| Formula | Symmetry | Method | Result |
|---|---|---|---|
| tetragonal Rb2Al2SnSi | P4mm, tetragonal | DFT (r2SCAN) | plasma energy 2.45 eV; Fermi-surface rms average of vF 6.30 ×10⁵ m/s; ρ0λ product 55.9 ×10⁻¹⁶ Ω m²; ωp,min 0.21 eV; maximum Drude plasma frequency 2.99 eV; resistivity–mean free path product along the best axis 37.4 ×10⁻¹⁶ Ω m² |
| Mg2Pt3O8 | R-3m | hybrid DFT (HSE06) | theoretical smallest direct band-gap energy Eg,dir 3.57 eV; theoretical fundamental gap including spin–orbit effects 3.55 eV; theoretical min. direct gap (incl. SOC) 3.60 eV |
| orthorhombic RbTl2CaCl5 | Immm, orthorhombic | r2SCAN+rVV10 | hole eff. mass (c direction) 0.41 m_e; a-axis hole mass mh,a 2.8 m_e; b-axis hole mass mh,b 3.0 m_e |
| orthorhombic CuCo3Sn2S8 | Imm2, orthorhombic | DFT (r2SCAN) | compression modulus 90 GPa |
| orthorhombic Ba2AgTe | Cmcm, orthorhombic | r2SCAN+rVV10 | worst-axis ρ0λ 190 ×10⁻¹⁶ Ω m² |
| rhombohedral K2TiMo3O12 | R-3m, rhombohedral | DFT (r2SCAN) | electric field gradient Vzz at K -0.061 ×10²¹ V/m²; asymmetry parameter of the electric field gradient at K 0.00; absolute value of the nuclear quadrupole coupling constant of potassium 0.089 MHz; highest-frequency K NQR line 0.044 MHz; electric field gradient Vzz at Ti -0.87 ×10²¹ V/m²; asymmetry parameter of the electric field gradient at Ti 0.00 |
| tetragonal Sc2Ir3ZnSi4 | P-4m2, tetragonal | DFT (r2SCAN) | compression modulus 170 GPa |
| orthorhombic ordered V7W0.5Mo0.5 | Cmmm, orthorhombic | DFT (r2SCAN) | stiffness matrix element C44 71.8 GPa; stiffness matrix element C55 36.9 GPa; stiffness matrix element C66 49.6 GPa |
| orthorhombic RbPtUSe3 | Cmcm, orthorhombic | r2SCAN+rVV10 | rubidium 4p occupation number per atom 6.0; normalized first moment of the occupied Rb 4p projected density of states about EF -11.39 eV; platinum 5d occupation number per atom 8.8; normalized first moment of the occupied Pt 5d projected density of states about EF -3.06 eV; uranium 6d occupation number per atom 2.7; uranium 5f occupation number per atom 2.9 |
| orthorhombic Sr2PtCu2 | Immm, orthorhombic | DFT (r2SCAN) | electric field gradient Vzz at Sr -4.13 ×10²¹ V/m²; asymmetry parameter of the electric field gradient at Sr 0.03; absolute value of the nuclear quadrupole coupling constant of strontium 30.4 MHz; highest-frequency Sr NQR line 5.07 MHz; electric field gradient Vzz at Cu 7.13 ×10²¹ V/m²; asymmetry parameter of the electric field gradient at Cu 0.12 |
| tetragonal CuHg2GaS4 | I-4, tetragonal | r2SCAN with spin–orbit coupling | valence-band split-off energy 0.066 eV; spin-orbit-induced spin splitting in the valence band 0.00 meV; linear spin-splitting coefficient for holes 0.10 eV Å; CB spin splitting 0.00 meV; conduction band spin splitting parameter αc 0.05 eV Å |
| tetragonal ErTiGe | P4/nmm, tetragonal | DFT (r2SCAN) | G 61.9 GPa; E 153 GPa; Poisson's ratio (μ) 0.24; ρ_calc 7.77 g/cm³; bulk modulus 96.2 GPa; universal anisotropy 0.67 |